Simulation summary

cesium hexabromotungstate(V) [R$\bar{3}$m], +4.5% biaxial strain in (0001), no Poisson relaxation; mBEEF; density of states within about 0.2 eV of the Fermi energy: 1.596 states/eV per atom; strain-induced change in total energy: 8.054 meV/atom; mean in-plane stress σ$_∥$ (positive = tensile): 0.732 GPa
Pd$_2$AuAl [P4/mmm]; PBEsol; density of states within about 0.2 eV of the Fermi energy: 0.301 states/eV per atom; mean carrier speed at the Fermi energy: 8.021 10⁵ m/s; isotropic shear modulus μ (Hill approximation): 52.39 GPa; modulus of elasticity (Hill average): 143.2 GPa; elastic constant C$_{11}$: 231.8 GPa; elastic constant C$_{12}$: 139.2 GPa
SrMg$_4$Sc [F$\bar{4}$3m], [110] axis strained uniaxially by +1.6%; WC; density of states within about 0.2 eV of the Fermi energy: 0.867 states/eV per atom; strain-induced change in total energy: 1.274 meV/atom; uniaxial stress (tension positive): 0.897 GPa
ScInAuAl [Pmmm]; HSE06; density of states within about 0.2 eV of the Fermi energy: 0.344 states/eV per atom; isotropic shear modulus μ (Hill approximation): 51.41 GPa; modulus of elasticity (Hill average): 130.4 GPa; ν$_{VRH}$: 0.269; longitudinal acoustic velocity (polycrystalline average): 4.410 km s⁻¹; transverse sound velocity v$_t$ of the polycrystalline aggregate: 2.481 km s⁻¹
HfW$_2$N$_2$ [Immm]; WC; density of states within about 0.2 eV of the Fermi energy: 0.374 states/eV per atom
Y$_3$AlN [Pm$\bar{3}$m]; HSE06; density of states within about 0.2 eV of the Fermi energy: 0.347 states/eV per atom
dititanium nitride [P$\bar{3}$m1]; r2SCAN+SOC; density of states within about 0.2 eV of the Fermi energy: 0.963 states/eV per atom; mean carrier speed at the Fermi energy: 2.257 10⁵ m/s
Mg$_3$Pt$_2$Au [P4/mmm]; SCAN; density of states within about 0.2 eV of the Fermi energy: 0.221 states/eV per atom